First-principles data

With HSE06 on r2SCAN geometries, we obtain for a Ga atom (neighbours O at 1.78, 1.84 and 1.95 Å; nearest metal Zn at 2.56 Å; 1.5 Å from the defect) with the most spin in its sphere at an O vacancy with one H 3.7 Å away (charge 0; as H on metal; the missing O was bonded to 3 Ga; the metals nearest to the vacant site are Ga at 1.5 Å, Zn at 2.1 Å, Ga at 2.6 Å, Ga at 3.1 Å and In at 4.0 Å) in In-Ga-Zn oxide (amorphous, 1:4:1 metal atomic ratio) (remark: not checked against measurements; a learned potential made the glass; this method's Ga and In couplings were 30 to 70% too small in two measured radicals; the isotropic part lacks core polarization; this form is never the stable one in HSE06) an isotropic hyperfine coupling a_iso of gallium-69 of 1280 MHz, a principal ⁶⁹Ga hyperfine coupling constant of smallest magnitude of 1203 MHz, a ⁶⁹Ga hyperfine coupling A_yy (intermediate-magnitude principal value) of 1210 MHz and a gallium-69 principal hyperfine parameter A of largest magnitude of 1428 MHz.

Calculations on a Ga atom (neighbours O at 1.82, 1.87, 1.97 and 1.98 Å; nearest metal Ga at 2.67 Å; 3.84 Å from the defect) at an O vacancy (charge +1; the missing O was bonded to 3 Ga; nearest metals Ga at 1.9 Å, Ga at 2.2 Å, Ga at 3.1 Å, Ga at 3.1 Å and Ga at 3.2 Å) in a-Ga₂O₃ with LAK on r2SCAN geometries (remark: not checked against measurements; a learned potential made the glass; the isotropic part lacks core polarization; this form is never the stable one in HSE06) yield an isotropic hyperfine coupling a_iso of gallium-69 of 739 MHz, a principal ⁶⁹Ga hyperfine coupling constant of smallest magnitude of 702 MHz, a ⁶⁹Ga hyperfine coupling A_yy (intermediate-magnitude principal value) of 704 MHz and a gallium-69 principal hyperfine parameter A of largest magnitude of 811 MHz.

With DFT-r2SCAN, we obtain for a Ga atom (neighbours O at 1.84, 1.86 and 1.87 Å; H at 1.60 Å; nearest metal Zn at 3.06 Å; 1.6 Å from the defect) at an O vacancy holding one H (charge 0; as H on metal; the missing O was bonded to 2 Ga and 1 Zn; nearest metals Ga at 1.8 Å, Ga at 2.0 Å, Zn at 2.4 Å, Ga at 3.6 Å and Ga at 3.6 Å) in amorphous Ga-Zn oxide (Ga:Zn = 2:1) (remark: not checked against measurements; a learned potential made the glass; it may ionize in a larger cell; this method's Ga and In couplings were 30 to 70% too small in two measured radicals; the isotropic part lacks core polarization; this form is never the stable one in HSE06) an isotropic hyperfine coupling a_iso of gallium-69 of 700 MHz, a principal ⁶⁹Ga hyperfine coupling constant of smallest magnitude of 679 MHz, a ⁶⁹Ga hyperfine coupling A_yy (intermediate-magnitude principal value) of 679 MHz and a gallium-69 principal hyperfine parameter A of largest magnitude of 741 MHz.

With LAK on r2SCAN geometries, we obtain for the metal with the most spin at an O vacancy holding one H (charge 0; with one electron trapped on metals) in a-InGaZnO₄ at a low density of 4.75 g/cm³ (remark: not checked against measurements; a learned potential made the glass; the isotropic part lacks core polarization; such forms are almost never the stable ones; most sites may ionize in a larger cell) an isotropic ⁶⁹Ga hyperfine coupling, mean over 5 sites where that is Ga of 2577 MHz, an A_iso(⁶⁹Ga), minimum over 5 sites where that is Ga of 1703 MHz, a maximum Fermi contact coupling A_iso of ⁶⁹Ga over the 5 sites where that is Ga of 4351 MHz and a 1σ scatter of the gallium-69 isotropic hyperfine interaction over 5 sites where that metal is Ga of 1050 MHz.